Computed values

formula  case  functional  remark  adsorption energy ΔE_ads of the unreacted species (more negative = more strongly bound) [eV]  net energy change from isolated reactants to isolated products [eV]  overall reaction energy at the best site identified (reactants and products both separated) [eV]  reaction energy from separated reactants to adsorbed products [eV]
hydroxylated α-quartz SiO2(0001) (9.7 geminal silanols/nm²)  etch step (*O)SiF3 + FNO(g) → *ONO + SiF4(g) (FNO breaking the last Si-O back bond; once the site has reacted with 1 HF), 1.44 nm² cell  r2SCAN+rVV10  not checked against measurements  -0.30  0.36  0.15  -0.13